Computed values

Crystal & Symmetry & Method & Remark & ω_max(Γ) [cm⁻¹] \\
\hline
KNaAgI3 & Pmm2 & PET-MAD-S 1.6 (machine-learned potential) & without LO-TO splitting & 195 \\